Calculated properties

Formula; Space group; Case; Method; Remark; Result
amorphous In-Ga-Zn-O (In:Ga:Zn = 5:1:6); -; Zn atom (bonded to 4 O at 1.91 to 2.12 Å), quenched, defect-free, sample ID 7; HSE06 on r2SCAN geometries; "such values missed their lab check; a learned potential made the glass"; ⁶⁷Zn NMR quadrupolar coupling parameter C_Q 42.6 MHz
clean MgO(100) surface; -; "surface O atom (bonded to 5 Mg, and to Ti of the adsorbate; 0.2 Å above the adsorbate-free surface's top heavy atom) beside intact adsorbed Ti(OiPr)4, adsorbed at an areal density of 0.57/nm²"; r2SCAN+rVV10; -; "O-Mg bond length (min) 2.24 angstrom; distance from O to its farthest bonded Mg neighbor 2.36 angstrom; d(O–Ti_ads) 1.83 angstrom"
Ge(100)-(2×1), with one OH and one H on each dimer, and every OH on the same side of the row; -; "band of the antisymmetric Hf-N stretch of N bonded to two C and Hf (mixed with the N-C stretch of CH2 bonded to C and N; rock of CH3 bonded to N; one mode per cell) at the reacting site after the step O-H* + Hf(NEtMe)4 → O-Hf(NEtMe)3* + HNEtMe, 1.3 nm² cell"; rev-vdW-DF2; the product may have lower forms; average length of the stretching bonds 2.062 angstrom
corundum (alumina); -; nearest-neighbor Ca_Al–C_O pair, charge +1, atom: Ca with 5 O at 2.11 to 2.54 Å and 1 C at 2.46 Å, part of the defect; r2SCAN ΔSCF; such values missed their lab check, which had only other elements; "Ca 2p core-level shift with respect to Ca_Al in the -1 charge state 1.78 eV; Ca 2p BE shift due to initial-state effects, relative to the Ca-on-Al defect at q = -1 2.01 eV; final-state contribution to the Ca 2p core-level shift relative to Ca on the Al site in charge state -1 -0.23 eV"
dimerized Si(100) slab (2×1 reconstruction, one terminal H per dimer atom); -; "band of the rock of CH3 bonded to C (mixed with the C-C stretch of CH3 bonded to C; rock of CH3 bonded to N; the lower in wavenumber of 2 such; 3 modes per cell) at the reacting site after the step Si-H* + Hf(NEtMe)4 → Si-Hf(NEtMe)3* + HNEtMe, 1.2 nm² supercell"; rev-vdW-DF2; the product may have lower forms; ω_harm (intensity-weighted mean) 1048 cm⁻¹
bixbyite scandium oxide; -; N_i defect; r2SCAN; this charge state isn't settled; QTAIM charge of the N atom with the defect in the +1 charge state -0.24 e
substitutional hafnium on an tungsten site in a-Ni55W45; -; average over sites; r2SCAN; "not checked against measurements; a learned potential made the glass; only 1 site gave a value; sites were chosen for an easy hop of the host's atom"; "defect-pair binding energy with a neighbouring V_W (positive: attractive, negative: repulsive) 0.40 eV; migration barrier into a neighboring W vacancy 0.38 eV"
2H-molybdenum diselenide; -; Au_Mo defect; DD-RSH-CAM; -; "d_min(Au–Se), q = +1 2.47 angstrom; off-center displacement of Au (charge state +1) 0.56 angstrom; d_min(Au–Se), q = 0 2.47 angstrom; off-center displacement of Au (charge state 0) 0.59 angstrom; d_min(Au–Se), q = -1 2.46 angstrom; off-center displacement of Au (charge state -1) 0.57 angstrom"
clean GaP(110) surface; -; etch step CH3Cl(g) → CH3 (on 1 P) + Cl (on 1 Ga) (CH3Cl breaking its C-Cl bond), surface unit cell of 1.25 nm²; transition-state theory on RPBE//r2SCAN+rVV10; not checked against measurements; "common logarithm of the reaction frequency per free site in s⁻¹ at 25 °C, gas supplied at 1 Torr -14.0; common logarithm of the reaction frequency per free site in s⁻¹ at 250 °C, gas supplied at 1 Torr -7.3; common logarithm of the reaction frequency per free site in s⁻¹ at 600 °C, gas supplied at 1 Torr -3.4"
CH3O* on N(CH3)2-precovered Mo(110), 4.5 N(CH3)2 nm⁻²; -; 1.12 nm² surface supercell; optB88-vdW//rev-vdW-DF2; "the same calculation in rev-vdW-DF2 missed its lab check on clean surfaces; the layer rearranges into a higher form than its reference, and a lower one may exist"; "formation energy relative to CH4(g), H2O(g) and H2(g) -0.25 eV; shift in adsorption energy vs. the clean surface (positive if weaker) 0.38 eV"
reaction Rh(cyclo[CCH2CH2CHCHCH2CH2CH])(EtCp)* → Rh(EtCp)* + cyclo[CCH2CH2CHCHCH2CH2CH]* on Rh(100); -; -; harmonic transition-state theory on RPBE//rev-vdW-DF2; "an adsorbate's ring lies on the surface, and has nearly left its metal; a much lower path may exist; DFT didn't follow the whole path; the saddle is mainly another motion than the bond's breaking"; "base-10 logarithm of the forward reaction rate constant in s⁻¹ at 200 °C -6.2; base-10 logarithm of the forward reaction rate constant in s⁻¹ at 300 °C -2.8; base-10 logarithm of the forward reaction rate constant in s⁻¹ at 400 °C -0.4"
dissociation step *CNH → *NH + *C on the Al-terminated (100) facet of NiAl; -; -; harmonic transition-state theory on r2SCAN+rVV10//rev-vdW-DF2; the same calculation in rev-vdW-DF2 missed its lab check on barriers; "base-10 logarithm of the forward reaction rate constant in s⁻¹ at 200 °C 1.5; base-10 logarithm of the forward reaction rate constant in s⁻¹ at 300 °C 3.6; base-10 logarithm of the forward reaction rate constant in s⁻¹ at 400 °C 5.0; log10 of the backward rate constant in site⁻¹ s⁻¹ at 300 °C and unit coverages -4.1"
bare Si0.5Ge0.5(100), with buckled dimers (p(2×2)); -; one impact of a neutral 5 eV H atom, incident along the normal, on a line that passes 0.80 Å from Ge at the top and 1.81 Å from Ge 1.5 Å below the top, slab at 0 K, depths below the host's highest atom, negative above it; r2SCAN molecular dynamics; one trajectory, not a mean; "projectile's kinetic energy 10.4 fs into the simulation 6.00 eV; projectile's kinetic energy 12.3 fs into the simulation 5.17 eV; projectile's kinetic energy 18.4 fs into the simulation 5.71 eV; projectile's kinetic energy 23.8 fs into the simulation 6.04 eV; projectile's kinetic energy 31.4 fs into the simulation 5.74 eV; projectile's kinetic energy 37.5 fs into the simulation 4.72 eV"
boron arsenide; F-43m; [110] compression with full transverse and shear relaxation; r2SCAN; -; "B-As bond length (most elongated or least shortened bond) under a compressive strain of 0% 2.072 angstrom; B-As bond length (most elongated or least shortened bond) under a compressive strain of 0.8% 2.072 angstrom; B-As bond length (most elongated or least shortened bond) under a compressive strain of 2% 2.071 angstrom; B-As bond length (most elongated or least shortened bond) under a compressive strain of 4% 2.069 angstrom; B-As bond length (most elongated or least shortened bond) under a compressive strain of 6% 2.066 angstrom; B-As bond length (most elongated or least shortened bond) under a compressive strain of 8% 2.064 angstrom"
CF adsorbate on the (101) surface of α-cristobalite SiO2 bearing 2.4 Me3SiO– and 2.4 OH groups per nm²; -; undissociated, 0.61 molecules/nm²; r2SCAN+rVV10; "not checked against measurements; distant slab atoms move, so it may depend on the cell's size; one of several forms of this termination; at best metastable, as a reacted form is lower in r2SCAN+rVV10"; E_slab+ads − E_slab − E_ads,free -0.39 eV
cadmium telluride; -; Ru_Cd defect, total magnetic moment 0 μB for q = +2 and 1 μB for q = +1; DD-r2SCAN; such barriers missed their lab check, and real ones can be far lower; "Marcus barrier height for electron trapping at the defect with charge +2 1.30 eV; classical barrier for hole capture at charge state +1 (configuration-coordinate diagram) 0.00 eV; Eb (Marcus), hole capture, q = +1 0.00 eV"